Compound; System; Method; Remark; Binding energy of occupied level 19, counted from the highest, with levels of like energy grouped [eV]; Binding energy of occupied level 20, counted from the highest, with levels of like energy grouped [eV]; Binding energy of occupied level 21, counted from the highest, with levels of like energy grouped [eV]; Binding energy of occupied level 22, counted from the highest, with levels of like energy grouped [eV]; Binding energy of occupied level 23, counted from the highest, with levels of like energy grouped [eV]; Binding energy of occupied level 24, counted from the highest, with levels of like energy grouped [eV]
gaseous MoCl4(NEtMe); name: tetrachloro(ethylmethylamido)molybdenum; G0W0@ωB97X-D3(BJ)//ωB97X-D3(BJ); not checked against measurements; 17.3; 17.8; 20.8; 23.2; 23.8; 24.7